Calculations on ion-pair production in the gas phase (e + ZrO(OH) → Zr(OH)⁺ + O⁻ + e) with r²SCAN-D4//ωB97X-D3(BJ) (remark: not checked against measurements) yield a thermochemical threshold energy at 0 K of 12.45 eV. With r²SCAN, we obtain for the 180° domain wall on (010) in polar orthorhombic (Pca21) Hf0.5Zr0.5O2 (with the tetragonal pattern kept and the polar layers in register, cations ordered in planes that alternate along c, at +1% biaxial strain across the polar axis) (remark: not checked against measurements) a wall energy of 289.6 mJ/m², a barrier for the whole wall to move one step (with oxygen staying in its cation tetrahedron) of 61.8 mJ/m² and a change in polarization across the wall (with oxygen staying in its cation tetrahedron) of 95.7 μC/cm². Calculations on the aqueous oxidation of the Si-Si bond of SiH(SiH3)2-SiH3 (a cluster model of silicon) by HO2⁻ (3 further explicit waters, etchant at 1 mol/L, multistep oxidation) with DLPNO-CCSD(T)/CBS//B3LYP-D4 plus ωB97M-V/SMD solvation (remark: this method missed its lab check) yield a Gibbs energy of the reactant complex relative to the separated reactants (25 °C) of 28.5 kJ/mol, a Gibbs energy of the first transition state relative to the separated reactants (Si-O forms, 25 °C) of 35.8 kJ/mol, a Gibbs energy of the intermediate relative to the separated reactants (with the bond whole, 25 °C) of 18.2 kJ/mol, a Gibbs energy of the second transition state relative to the separated reactants (Si-O forms, Si-Si breaks, O-O breaks and H transfer, 25 °C) of 36.1 kJ/mol and a Gibbs energy of the product complex relative to the separated reactants (25 °C) of -486.8 kJ/mol. Calculations on the gas-phase dissociation HfCp2F → HfCpF + Cp with r²SCAN-D4//ωB97X-D3(BJ) (remark: not checked against measurements) yield a bond dissociation energy at 0 K of 4.46 eV. With PBEsol + non-self-consistent spin-orbit coupling on rescaled r²SCAN geometries, we obtain for an unsupported (110) film with a thickness of 0.68 nm, made of Ir (space group Fm-3m, #225) (5 monolayers, 300 K, transport along [001]) (remark: not checked against measurements; functionals differ widely on its moments) a ballistic conductance per width (Fermi level shifted by -0.2 eV) of 9.19 G₀/nm, a ballistic conductance per width (Fermi level shifted by -0.1 eV) of 9.29 G₀/nm, a ballistic conductance per width (Fermi level shifted by +0.1 eV) of 10.0 G₀/nm and a ballistic conductance per width (Fermi level shifted by +0.2 eV) of 9.53 G₀/nm. With LDA on r²SCAN+rVV10 geometries, we obtain for a free-standing TiO2(110) thin film (rutile, P42/mnm, 4 cation layers) (2×1 cell, with 2 × (O replaced by 2 F) on each face per 38 Å² cell) (remark: not checked against measurements) a surface energy (mean of both faces, relative to the crystal and free HF and H2O at 0 K) of -0.4 J/m², an energy change from the bare film (per O replaced by 2 F, taking up HF and giving off H2O, negative if favorable) of -1.437 eV and a magnitude of the difference between its faces' vacuum levels of 0.00 eV. With HSE06 on r²SCAN+rVV10 geometries, we obtain for Ga-Ta co-doped m-Hf0.5Zr0.5O2 (P21/c), 3.12 cat% Ga and 3.12 cat% Ta (fully relaxed Hf15Zr15GaTaO64 supercell, one special quasi-random structure) (remark: not checked against measurements) a highest filled level relative to the polar Pca21 phase's (aligned at the anions) of 0.02 eV and a lowest empty level relative to the polar Pca21 phase's (aligned at the anions) of -0.10 eV. With r²SCAN on r²SCAN+rVV10 geometries, we obtain for a C atom (in C5HF6O2; bonded to 3 F and C; C-F 1.31 to 1.42 Å, C-C 1.57 Å) of reacted hexafluoroacetylacetone (enol) (split into C5HF6O2 (on Ga and O) and H (on O)) on bare β-Ga2O3(010) (coverage 0.73 per nm²) (remark: the surface is metastable, as it has a lower form; other products may be lower) a Bader charge of C (ground state) of 1.80 e. With RPBE//rev-vdW-DF2, we obtain for the reaction TaCp(CO)4(g) + 3/2 [AlI3]2(g) + 5 H2(g) → Al3Ta(s) + CpH(g) + 4 CO(g) + 9 HI(g) (remark: this method missed its lab check, putting depositions too far uphill) an electronic reaction energy of 11.11 eV, a reaction free energy with each gas at 1 bar (200 °C) of 6.04 eV, a reaction free energy with each gas at 1 bar (300 °C) of 5.09 eV and a reaction free energy with each gas at 1 bar (400 °C) of 4.15 eV. Calculations on an O atom (bonded to 1 In, 1 Ga and 1 Zn; 2.52 Å from the defect) at interstitial H (charge +1; as a hydroxyl; nearest metals Ga at 2.3 Å, Zn at 2.5 Å, Zn at 2.5 Å, In at 2.6 Å and Zn at 2.7 Å) in glassy InGaZnO4 with r²SCAN (remark: such values missed their lab check; a learned potential made the glass) yield a quadrupole coupling C_Q of ¹⁷O of 5.23 MHz and a field-gradient asymmetry η of 0.60. With PBEsol + harmonic transition-state theory on rescaled r²SCAN geometries and vibrations, we obtain for O diffusing interstitially in RhAl intermetallic (space group Pm-3m, #221) (H2O and H2 partial pressures of 1 bar each, dilute-solution approximation, compound formation neglected) (remark: not checked against measurements) a log10 of the permeability in atoms/(m s) (100 °C) of -19.4, a log10 of the permeability in atoms/(m s) (400 °C) of -1.6 and a log10 of the permeability in atoms/(m s) (800 °C) of 6.9. With ωB97M-V//ωB97X-D3(BJ), we obtain for the gas-phase dissociative electron attachment e⁻ + AlCl(NMe2)2 → Al(NMe2)2⁻ + Cl (remark: not checked against measurements) a thermochemical threshold energy at 0 K of 4.08 eV. Calculations on CCHCH2CH(O)CHC on W(110) with RPBE//rev-vdW-DF2 (remark: the same calculation in rev-vdW-DF2 missed its lab check) yield a formation energy (against CH4(g), H2O(g) and H2(g)) of 5.92 eV. With r²SCAN-D4//ωB97X-D3(BJ), we obtain for the gas-phase dissociative ionization e⁻ + TaCl5(thf) → TaCl5 + THF⁺ + 2 e⁻ (thf: tetrahydrofuran) (remark: not checked against measurements) a thermochemical threshold energy at 0 K of 9.98 eV. Calculations on the gas-phase dissociation CoHF → CoH + F with PBE0-D3(BJ)//ωB97X-D3(BJ) (remark: not checked against measurements) yield a bond dissociation energy at 0 K of 4.93 eV. Calculations on an extra Mg atom in amorphous fluorosilicate glass (SiOF) with 7% F (q = +2, average of the lowest-energy sites of the cells) with r²SCAN (remark: this method missed its lab check; the glass is a bond-switching model) yield a distance from Mg to its nearest atom of 2.00 Å. Calculations on the gas-phase dissociative ionization e⁻ + c-C4HF7 → c-C4F7 + H⁺ + 2 e⁻ (parent molecule: heptafluorocyclobutane) with B2GP-PLYP-D3(BJ)//ωB97X-D3(BJ) (remark: this method's mean absolute error is over its lab check's limit) yield a thermochemical threshold energy at 0 K of 17.73 eV. Calculations on the etch step (*Si)2(*SiH)CH + HCl(g) → (*Si)(*SiH)CH2 + *SiCl (HCl breaking the C-Si back bond; C in place of the reacting Si atom) on Si(100)(2×1) with two H atoms per dimer (one on each Si) (1.18 nm² surface cell) with r²SCAN+rVV10 yield a zero-point correction to the activation barrier (from the adsorbed state) of -0.06 eV, a zero-point correction to the transition-state energy (relative to the separated reactants) of -0.02 eV, a zero-point correction to the adsorption energy before reaction of 0.04 eV and a zero-point correction to the reaction energy (from the separated reactants to the product) of 0.14 eV. Calculations on an O atom (bonded to 1 Ga and 2 Zn; 1.72 Å from the defect) at interstitial H (charge +1; as a hydroxyl; nearest metals Ga at 2.5 Å, Zn at 2.5 Å, Zn at 2.5 Å, Zn at 2.6 Å and Zn at 2.9 Å) in amorphous In-Ga-Zn oxide (In:Ga:Zn = 1:1:4) with r²SCAN (remark: not checked against measurements; a learned potential made the glass; without the cell's charged background, about 0.2 eV higher per unit of positive charge; with the core hole its sign may differ) yield an initial-state O 1s binding-energy shift (relative to its element's mean in the defect-free film) of 0.31 eV and an initial-state O 1s binding-energy shift (relative to the same atom without the defect) of 0.52 eV. With r²SCAN+rVV10, we obtain for Si0.5Ge0.5(100)-(2×1) with H-capped dimers (one H per dimer atom) and adsorbed PCl3 (adsorbed without dissociation, 0.82/nm²) (remark: one random arrangement of the alloy) a deformation energy of the surface of 0.01 eV, a deformation energy of the adsorbate of 0.00 eV, an interaction energy of the deformed adsorbate and surface of -0.35 eV, a nonlocal dispersion term of the adsorption energy of -0.25 eV, a zero-point energy change on adsorption of 0.01 eV and a highest harmonic wavenumber of the adsorbate of 494 cm-1. With r²SCAN+rVV10//rev-vdW-DF2, we obtain for CH2CHC on Co(0001) (remark: the same calculation in rev-vdW-DF2 missed its lab check) a formation energy (against CH4(g) and H2(g)) of 3.49 eV. Calculations on the (111) surface of niobium carbide (NbC) (space group Fm-3m, #225) (15.5 Å slab, relaxed (1×1) cell, cleaved between planes 1.29 Å apart, C- and Nb-terminated faces, topmost Nb atom of the Nb-terminated face) with r²SCAN yield an outward displacement from the bulk site of -0.11 Å, a lateral displacement from the bulk site of 0.00 Å, a Bader charge of 1.01 e and a shortest Nb-C distance of 2.132 Å. Calculations on the wet-chemical oxidation of the Si-C bond in a SiOCH low-k dielectric (Si(OH)3-CH3 cluster) by aqueous H2SO5 (3 extra explicit H2O, preassociated etchant at 1 mol/L, multistep oxidation) with PBE0-D3(BJ)/SMD//B3LYP-D4 (remark: this method missed its lab check) yield a Gibbs energy barrier at 25 °C (largest rise from the reactants or any minimum reached first) of 137.4 kJ/mol and a log10 of the Eyring rate per bond in s⁻¹ (25 °C, 1 mol/L of preassociated etchant) of -11.3. Calculations on a single gas-phase pair of neutral Co and In atoms (b = 0 trajectory on the lowest electronic state found, as a function of relative translational energy) with scalar-relativistic LDA (remark: not checked against measurements) yield a distance of closest approach (at 1000 eV) of 0.612 Å and a distance of closest approach (at 3000 eV) of 0.440 Å. Calculations on the reaction Cl* + H* → HCl(g) (recombinative desorption) at two neighbouring top atoms (C-Cl and C-H) on otherwise hydrogen-covered 4H-SiC(000-1) (0.98 nm² surface cell) with RPBE//r²SCAN+rVV10 (remark: r2SCAN+rVV10 missed its lab check on barriers; its electronic state is in doubt; the saddle may be that of another motion) yield an activation barrier of 3.09 eV and a reverse barrier (from an intermediate) of 0.01 eV. With ωB97M-V//PBE0-D3(BJ), we obtain for the gas-phase reaction SiH3(tBu) → SiH4 + Me2C=CH2 (remark: not checked against measurements) an activation enthalpy at 298 K (one step) of 358.6 kJ/mol, a Gibbs energy of activation at 298 K and 1 bar (one step) of 358 kJ/mol, a Gibbs energy of activation at 500 K and 1 bar (one step) of 357 kJ/mol and a Gibbs energy of activation at 700 K and 1 bar (one step) of 357 kJ/mol. Calculations on dissociative electron attachment to gas-phase GaBr2 yielding Br⁻ and GaBr with ωB97M-V//ωB97X-D3(BJ) (remark: not checked against measurements) yield a thermochemical threshold energy at 0 K of -1.80 eV. With r²SCAN, we obtain for a-SiOC with 9% C and no H, with a single In interstitial (net charge +1, mean of the cells) (remark: not checked against measurements; the glass is a bond-switching model; a lower path may be missing) a barrier to migrate 10 Å from its lowest site of 1.43 eV. With transition-state theory on r²SCAN+rVV10, we obtain for (1-ethyl-1,4-cyclohexadiene)(ethylbenzene)ruthenium adsorbed on a full inhibitor layer of aniline (bound by aniline → C6H6N* + ½ H2; 1.9 per nm²) on pristine Ru(0001) (surface cell area 1.57 nm², p = 10 Pa) (remark: not checked against measurements; with estimated vibrations) a log10 of the equilibrium fractional coverage by the intact molecule, ignoring reactions (250 °C) of -4.9. With scalar-relativistic r²SCAN, we obtain for a single gas-phase pair of neutral P and Co atoms (pair potential normalized to the Coulomb repulsion of the bare nuclei, lowest electronic state obtained) (remark: not checked against measurements; r2SCAN's free Co atom has a configuration that isn't the lowest in CCSD(T)) a screening function (0.8 Å apart) of 0.0210, a screening function (0.9 Å apart) of 0.0136, a screening function (1 Å apart) of 0.00897, a screening function (1.1 Å apart) of 0.00604, a screening function (1.2 Å apart) of 0.00399 and a screening function (1.3 Å apart) of 0.00246. With r²SCAN-D4//ωB97X-D3(BJ), we obtain for the gas-phase dissociation FeCpCl(CO) → FeCp(CO) + Cl (remark: not checked against measurements; a ground state's spin is unsure) a bond dissociation energy at 0 K of 3.48 eV. With PBEsol, we obtain for rutile-type TiO2 with 2 Ge substituted for Ti per 8 formula units (one quasi-random cell, stress-free, space group P1, the ideal rutile cell's axes a ≤ b, single domain at 0 K and fixed strain) (remark: the same calculation in r2SCAN+rVV10 missed its lab check; functionals disagree on whether it's polar; the cell is polar, so this may be a frozen ferroelectric's response; undoped rutile TiO2 comes out much too soft) a lowest principal static permittivity of 73.6, a middle principal static permittivity of 172 and a highest principal static permittivity of 181.